{"compound": "Li2TaNbO6", "space_group": "R3", "system": "+1.12% shear strain between [11-20] and [0001]", "method": "MACE-MPA-0 (machine-learned potential)", "E_strained − E_unstrained [meV/atom]": 0.274, "shear stress component [GPa]": 0.719}
{"compound": "ZrTiSi4", "space_group": "F222", "system": "+1.6% biaxial strain in the (010) plane", "method": "PET-OMat-S (machine-learned potential)", "E_strained − E_unstrained [meV/atom]": 8.345, "mean in-plane stress (negative in compression) [GPa]": 5.155}
{"compound": "rhombohedral In4GaP3Sb2", "space_group": "R3m", "system": "(11-20) biaxial strain, ε_∥ = -4.5%, ε_⊥ = 0", "method": "WC", "E_strained − E_unstrained [meV/atom]": 50.79, "mean in-plane stress (negative in compression) [GPa]": -6.964}
{"compound": "orthorhombic TiWSn4", "space_group": "Fdd2", "system": "+3% biaxial strain parallel to (001)", "method": "PET-MAD-S 1.6 (machine-learned potential)", "E_strained − E_unstrained [meV/atom]": 18.96, "mean in-plane stress (negative in compression) [GPa]": 4.550}
{"compound": "monoclinic HfTi3O8", "space_group": "Pm", "system": "-1% biaxial strain parallel to (001)", "method": "PET-OMAD-S (machine-learned potential)", "E_strained − E_unstrained [meV/atom]": 0.535, "mean in-plane stress (negative in compression) [GPa]": -0.483}
{"compound": "tetragonal Fe6CoPdNi2", "space_group": "P4mm", "system": "+3% [100] uniaxial strain", "method": "PET-OMat-S (machine-learned potential)", "E_strained − E_unstrained [meV/atom]": 2.797, "σ_uniaxial (tensile > 0) [GPa]": 2.409}
{"compound": "monoclinic MoTa2VO8", "space_group": "Cm", "system": "+0.5% biaxial strain parallel to (001)", "method": "PET-OMat-S (machine-learned potential)", "E_strained − E_unstrained [meV/atom]": 0.681, "mean in-plane stress (negative in compression) [GPa]": 1.544}
{"compound": "tetragonal YSc2AlN4", "space_group": "I4/mmm", "system": "+3% [100] uniaxial strain", "method": "PET-OMat-S (machine-learned potential)", "E_strained − E_unstrained [meV/atom]": 8.080, "σ_uniaxial (tensile > 0) [GPa]": 6.972}
{"compound": "tetragonal rutile SnO2", "system": "+1.2% biaxial strain parallel to (110)", "method": "rigid-ion Morse (force field)", "E_strained − E_unstrained [meV/atom]": 5.325, "mean in-plane stress (negative in compression) [GPa]": 5.800}
{"compound": "elpasolite-type Cs2AgInF6", "system": "+1.5% [001] uniaxial strain", "method": "r²SCAN", "E_strained − E_unstrained [meV/atom]": 0.415, "σ_uniaxial (tensile > 0) [GPa]": 0.637}
{"compound": "orthorhombic TiGeO4", "space_group": "Cmmm", "system": "(001) biaxial strain, ε_∥ = +1.6%, ε_⊥ = 0", "method": "rigid-ion Morse (force field)", "E_strained − E_unstrained [meV/atom]": 8.337, "mean in-plane stress (negative in compression) [GPa]": 7.998}
{"compound": "MoS2", "system": "sheet, +1.6% in-plane uniaxial strain perpendicular to the shortest lattice vector, other dimensions fixed", "method": "GGA-PBEsol", "E_strained − E_unstrained [meV/atom]": 2.885, "uniaxial membrane stress (negative in compression) [N/m]": 2.151}
{"compound": "trigonal Ge5Si3", "space_group": "P3m1", "system": "-1.2% biaxial strain parallel to (0001)", "method": "GGA-PBEsol", "E_strained − E_unstrained [meV/atom]": 3.921, "mean in-plane stress (negative in compression) [GPa]": -2.423}
{"compound": "orthorhombic Nb8C3N5", "space_group": "Amm2", "system": "uniaxially strained by +2.25% along [010], zero transverse strain", "method": "MACE-MPA-0 (machine-learned potential)", "E_strained − E_unstrained [meV/atom]": 9.987, "σ_uniaxial (tensile > 0) [GPa]": 12.46}
{"compound": "NbRu", "space_group": "P4/mmm", "system": "+1.2% uniaxial strain along [110]", "method": "GGA-PBE", "remark": "doubtful", "E_strained − E_unstrained [meV/atom]": 0.940}
{"compound": "YGaAl2N4", "space_group": "P3m1", "system": "-2% uniaxial strain along [0001]", "method": "GGA-PBE", "E_strained − E_unstrained [meV/atom]": 4.070, "σ_uniaxial (tensile > 0) [GPa]": -4.942}